| crystal | symmetry | case | theory | formation energy ΔE_f with the Fermi level at the center of the bandgap [eV] |
|---|---|---|---|---|
| Li3HoSb2 (lithium holmium antimonide) | P-3m1 | zirconium incorporated on the holmium sublattice, at the allowed chemical potentials that minimize its formation energy | r2SCAN with HSE06 band edges | 0.59 |